{"formula": "In2AgAsS2", "sg": "No. 119", "case": "substitutional tin impurity at the indium site, at the allowed chemical potentials that minimize its formation energy", "xc": "r2SCAN+rVV10 with HSE06 band edges", "defect formation energy ΔHD,q (q = +1, EF = EV) [eV]": -0.33, "defect formation energy ΔHD,q (q = 0, EF = EV) [eV]": 0.46, "defect formation energy ΔHD,q (q = -1, EF = EV) [eV]": 1.75}
{"formula": "RuAsP", "sg": "No. 31", "case": "substitutional oxygen impurity at the phosphorus site, at the allowed chemical potentials that minimize its formation energy", "xc": "r2SCAN with HSE06 band edges", "defect formation energy ΔHD,q (q = +1, EF = EV) [eV]": 1.98}